DFT results

We ran rev-vdW-DF2 on Al(acetylacetonate)I2/RhAl(110) (Al/Rh-terminated) (acac: acetylacetonate) (remark: this method missed its lab check on binding energies; an adsorbate has partly split; some starts fell apart, so it may be short-lived) and found that its harmonic free energy of adsorption at 10 Pa and 200 °C is -1.67 eV, its harmonic free energy of adsorption at 10 Pa and 300 °C is -1.39 eV and its harmonic free energy of adsorption at 10 Pa and 400 °C is -1.11 eV.

We ran rev-vdW-DF2 on cyclo-CH2CH2CH2CH2CH2_ads at the Al/Ni-terminated NiAl(110) surface (remark: this method missed its lab check on binding energies) and found that its harmonic free energy of adsorption at 10 Pa and 200 °C is 0.73 eV, its harmonic free energy of adsorption at 10 Pa and 300 °C is 0.95 eV and its harmonic free energy of adsorption at 10 Pa and 400 °C is 1.17 eV.

When TiCl3 bound to the Si-terminated (210) face of TiSi (unit cell with b < c < a) is calculated with RPBE//rev-vdW-DF2 (remark: the same calculation in rev-vdW-DF2 missed its lab check on binding energies), the harmonic free energy of adsorption at 10 Pa and 200 °C is -0.35 eV, the harmonic free energy of adsorption at 10 Pa and 300 °C is -0.07 eV and the harmonic free energy of adsorption at 10 Pa and 400 °C is 0.21 eV.

We ran RPBE//rev-vdW-DF2 on adsorbed CH2NH on Si/Ti-terminated Ti5Si3(0001) (remark: the same calculation in rev-vdW-DF2 missed its lab check on binding energies; its magnetic state may differ from rev-vdW-DF2's; the program warned about an electronic state) and found that its harmonic free energy of adsorption at 10 Pa and 200 °C is -0.49 eV, its harmonic free energy of adsorption at 10 Pa and 300 °C is -0.22 eV and its harmonic free energy of adsorption at 10 Pa and 400 °C is 0.05 eV.

We ran rev-vdW-DF2 on N2_ads on copper (111) (remark: this method missed its lab check on binding energies) and found that its harmonic free energy of adsorption at 10 Pa and 200 °C is 0.78 eV, its harmonic free energy of adsorption at 10 Pa and 300 °C is 0.95 eV and its harmonic free energy of adsorption at 10 Pa and 400 °C is 1.11 eV.

When AlF3 adsorbed on an aluminum-terminated γ-TiAl(110) slab is calculated with rev-vdW-DF2 (remark: this method missed its lab check on binding energies), the harmonic free energy of adsorption at 10 Pa and 200 °C is -0.92 eV, the harmonic free energy of adsorption at 10 Pa and 300 °C is -0.67 eV and the harmonic free energy of adsorption at 10 Pa and 400 °C is -0.42 eV.

When SiFI3 adsorbed on Mo/Si-terminated tetragonal MoSi2(110) is calculated with rev-vdW-DF2 (remark: this method missed its lab check on binding energies), the harmonic free energy of adsorption at 10 Pa and 200 °C is -1.77 eV, the harmonic free energy of adsorption at 10 Pa and 300 °C is -1.49 eV and the harmonic free energy of adsorption at 10 Pa and 400 °C is -1.22 eV.

When H2O_ads on ruthenium (0001) is calculated with r2SCAN+rVV10//rev-vdW-DF2 (remark: the same calculation in rev-vdW-DF2 missed its lab check on binding energies), the harmonic free energy of adsorption at 10 Pa and 200 °C is 0.31 eV, the harmonic free energy of adsorption at 10 Pa and 300 °C is 0.51 eV and the harmonic free energy of adsorption at 10 Pa and 400 °C is 0.72 eV.

When adsorbed C2H6 on Al-terminated RuAl(100) is calculated with rev-vdW-DF2 (remark: this method missed its lab check on binding energies), the harmonic free energy of adsorption at 10 Pa and 200 °C is 0.72 eV, the harmonic free energy of adsorption at 10 Pa and 300 °C is 0.90 eV and the harmonic free energy of adsorption at 10 Pa and 400 °C is 1.08 eV.

We ran r2SCAN+rVV10//rev-vdW-DF2 on adsorbed CH3C(CH2)OH on Si-terminated CoSi2(111) (remark: the same calculation in rev-vdW-DF2 missed its lab check on binding energies) and found that its harmonic free energy of adsorption at 10 Pa and 200 °C is 0.24 eV, its harmonic free energy of adsorption at 10 Pa and 300 °C is 0.49 eV and its harmonic free energy of adsorption at 10 Pa and 400 °C is 0.74 eV.

When CH2NH on Si-terminated tetragonal WSi2(112) is calculated with r2SCAN+rVV10//rev-vdW-DF2 (remark: the same calculation in rev-vdW-DF2 missed its lab check on binding energies), the harmonic free energy of adsorption at 10 Pa and 200 °C is -0.75 eV, the harmonic free energy of adsorption at 10 Pa and 300 °C is -0.48 eV and the harmonic free energy of adsorption at 10 Pa and 400 °C is -0.22 eV.

We ran rev-vdW-DF2 on CH3NH2 adsorbed on Al-terminated θ-CuAl2(001) (remark: this method missed its lab check on binding energies) and found that its harmonic free energy of adsorption at 10 Pa and 200 °C is 0.13 eV, its harmonic free energy of adsorption at 10 Pa and 300 °C is 0.37 eV and its harmonic free energy of adsorption at 10 Pa and 400 °C is 0.61 eV.

We ran rev-vdW-DF2 on SiF3CH3 adsorbed on W(110) (remark: this method missed its lab check on binding energies) and found that its harmonic free energy of adsorption at 10 Pa and 200 °C is 0.82 eV, its harmonic free energy of adsorption at 10 Pa and 300 °C is 1.04 eV and its harmonic free energy of adsorption at 10 Pa and 400 °C is 1.26 eV.

We ran r2SCAN+rVV10//rev-vdW-DF2 on CH3N(CH3)CH2C(CH3)O adsorbed on Si-terminated NiSi2(111) (remark: the same calculation in rev-vdW-DF2 missed its lab check on binding energies) and found that its harmonic free energy of adsorption at 10 Pa and 200 °C is -0.43 eV, its harmonic free energy of adsorption at 10 Pa and 300 °C is -0.10 eV and its harmonic free energy of adsorption at 10 Pa and 400 °C is 0.23 eV.

We ran rev-vdW-DF2 on CF2O_ads on molybdenum (110) (remark: this method missed its lab check on binding energies; some starts fell apart, so it may be short-lived) and found that its harmonic free energy of adsorption at 10 Pa and 200 °C is -0.21 eV, its harmonic free energy of adsorption at 10 Pa and 300 °C is 0.05 eV and its harmonic free energy of adsorption at 10 Pa and 400 °C is 0.30 eV.

We ran RPBE//rev-vdW-DF2 on atomic Cl adsorbed on Ni-terminated δ-Ni2Si(100) (axes b < a < c) (remark: the same calculation in rev-vdW-DF2 missed its lab check on binding energies) and found that its harmonic free energy of adsorption at 10 Pa and 200 °C is -2.08 eV, its harmonic free energy of adsorption at 10 Pa and 300 °C is -1.87 eV and its harmonic free energy of adsorption at 10 Pa and 400 °C is -1.67 eV.

We ran optB88-vdW//rev-vdW-DF2 on adsorbed TaF3 on Si-terminated TaSi2(10-12) (remark: the same calculation in rev-vdW-DF2 missed its lab check on binding energies; some starts fell apart, so it may be short-lived) and found that its harmonic free energy of adsorption at 10 Pa and 200 °C is -1.69 eV, its harmonic free energy of adsorption at 10 Pa and 300 °C is -1.42 eV and its harmonic free energy of adsorption at 10 Pa and 400 °C is -1.16 eV.

We ran optB88-vdW//rev-vdW-DF2 on NHNH_ads on rhodium (111) (remark: the same calculation in rev-vdW-DF2 missed its lab check on binding energies) and found that its harmonic free energy of adsorption at 10 Pa and 200 °C is -0.66 eV, its harmonic free energy of adsorption at 10 Pa and 300 °C is -0.41 eV and its harmonic free energy of adsorption at 10 Pa and 400 °C is -0.15 eV.

When Al(acetylacetonate)Cl2/CoAl(110) (Al/Co-terminated) (acac: acetylacetonate) is calculated with r2SCAN+rVV10//rev-vdW-DF2 (remark: the same calculation in rev-vdW-DF2 missed its lab check on binding energies; the slab's lower magnetic state isn't used), the harmonic free energy of adsorption at 10 Pa and 200 °C is -0.96 eV, the harmonic free energy of adsorption at 10 Pa and 300 °C is -0.64 eV and the harmonic free energy of adsorption at 10 Pa and 400 °C is -0.31 eV.

When SiI3OC(CH3)(CHC(CH3)(O)) adsorbate on the Co/Si-terminated (100) surface of CoSi is calculated with r2SCAN+rVV10//rev-vdW-DF2 (remark: the same calculation in rev-vdW-DF2 missed its lab check on binding energies; a lower, chelated state may have been missed; the slab's lower magnetic state isn't used), the harmonic free energy of adsorption at 10 Pa and 200 °C is -1.43 eV, the harmonic free energy of adsorption at 10 Pa and 300 °C is -1.10 eV and the harmonic free energy of adsorption at 10 Pa and 400 °C is -0.77 eV.

When adsorbed SiCl2 on Sc–Si-terminated ScSi(010) (lattice constants ordered c < a < b) is calculated with RPBE//rev-vdW-DF2 (remark: the same calculation in rev-vdW-DF2 missed its lab check on binding energies), the harmonic free energy of adsorption at 10 Pa and 200 °C is -1.11 eV, the harmonic free energy of adsorption at 10 Pa and 300 °C is -0.86 eV and the harmonic free energy of adsorption at 10 Pa and 400 °C is -0.61 eV.

When SiH3OC(CF3)(CHC(CF3)(O))/Ir(211) is calculated with rev-vdW-DF2 (remark: this method missed its lab check on binding energies; some starts fell apart, so it may be short-lived), the harmonic free energy of adsorption at 10 Pa and 200 °C is -1.14 eV, the harmonic free energy of adsorption at 10 Pa and 300 °C is -0.83 eV and the harmonic free energy of adsorption at 10 Pa and 400 °C is -0.51 eV.

When CH3OH adsorbate on Ru/Si-terminated RuSi(110) in the CsCl structure is calculated with r2SCAN+rVV10//rev-vdW-DF2 (remark: the same calculation in rev-vdW-DF2 missed its lab check on binding energies), the harmonic free energy of adsorption at 10 Pa and 200 °C is 0.48 eV, the harmonic free energy of adsorption at 10 Pa and 300 °C is 0.71 eV and the harmonic free energy of adsorption at 10 Pa and 400 °C is 0.94 eV.

When adsorbed CH3CCH on N/Ti-terminated TiN(100) is calculated with optB88-vdW//rev-vdW-DF2 (remark: the same calculation in rev-vdW-DF2 missed its lab check on binding energies), the harmonic free energy of adsorption at 10 Pa and 200 °C is 0.68 eV, the harmonic free energy of adsorption at 10 Pa and 300 °C is 0.94 eV and the harmonic free energy of adsorption at 10 Pa and 400 °C is 1.20 eV.

We ran r2SCAN+rVV10//rev-vdW-DF2 on EtCpH adsorbed on Si-terminated IrSi(011) (axes b < a < c) (EtCpH: 1-ethylcyclopentadiene) (remark: the same calculation in rev-vdW-DF2 missed its lab check on binding energies) and found that its harmonic free energy of adsorption at 10 Pa and 200 °C is -0.87 eV, its harmonic free energy of adsorption at 10 Pa and 300 °C is -0.56 eV and its harmonic free energy of adsorption at 10 Pa and 400 °C is -0.26 eV.

We ran rev-vdW-DF2 on adsorbed SiHI3 on Si-terminated Mo3Si(110) (remark: this method missed its lab check on binding energies) and found that its harmonic free energy of adsorption at 10 Pa and 200 °C is -0.95 eV, its harmonic free energy of adsorption at 10 Pa and 300 °C is -0.68 eV and its harmonic free energy of adsorption at 10 Pa and 400 °C is -0.42 eV.

We ran r2SCAN+rVV10//rev-vdW-DF2 on adsorbed SiCl3F on Si-terminated NbSi2(10-12) (remark: the same calculation in rev-vdW-DF2 missed its lab check on binding energies) and found that its harmonic free energy of adsorption at 10 Pa and 200 °C is 0.81 eV, its harmonic free energy of adsorption at 10 Pa and 300 °C is 1.05 eV and its harmonic free energy of adsorption at 10 Pa and 400 °C is 1.29 eV.

When AlH(CH3)Cl adsorbed on Al/Sc-terminated Al3Sc(111) is calculated with optB88-vdW//rev-vdW-DF2 (remark: the same calculation in rev-vdW-DF2 missed its lab check on binding energies; some starts fell apart, so it may be short-lived), the harmonic free energy of adsorption at 10 Pa and 200 °C is -0.40 eV, the harmonic free energy of adsorption at 10 Pa and 300 °C is -0.14 eV and the harmonic free energy of adsorption at 10 Pa and 400 °C is 0.12 eV.

When SiHI3 adsorbed on Si-terminated ZrSi2(021) (axes c < a < b) is calculated with optB88-vdW//rev-vdW-DF2 (remark: the same calculation in rev-vdW-DF2 missed its lab check on binding energies; some starts fell apart, so it may be short-lived), the harmonic free energy of adsorption at 10 Pa and 200 °C is 0.48 eV, the harmonic free energy of adsorption at 10 Pa and 300 °C is 0.74 eV and the harmonic free energy of adsorption at 10 Pa and 400 °C is 1.00 eV.

We ran rev-vdW-DF2 on SiF3CH3/PtSi(011), Si-terminated, axes b < a < c (remark: this method missed its lab check on binding energies) and found that its harmonic free energy of adsorption at 10 Pa and 200 °C is 0.84 eV, its harmonic free energy of adsorption at 10 Pa and 300 °C is 1.06 eV and its harmonic free energy of adsorption at 10 Pa and 400 °C is 1.28 eV.

When MoO2Cl2 adsorbed on the Mo/N-terminated (001) surface of β-Mo2N is calculated with rev-vdW-DF2 (remark: this method missed its lab check on binding energies), the harmonic free energy of adsorption at 10 Pa and 200 °C is -3.93 eV, the harmonic free energy of adsorption at 10 Pa and 300 °C is -3.63 eV and the harmonic free energy of adsorption at 10 Pa and 400 °C is -3.33 eV.

When adsorbed CH3CH(CH3)NCHCH3 on Ni/Si-terminated NiSi(111) is calculated with optB88-vdW//rev-vdW-DF2 (remark: the same calculation in rev-vdW-DF2 missed its lab check on binding energies), the harmonic free energy of adsorption at 10 Pa and 200 °C is -0.70 eV, the harmonic free energy of adsorption at 10 Pa and 300 °C is -0.40 eV and the harmonic free energy of adsorption at 10 Pa and 400 °C is -0.09 eV.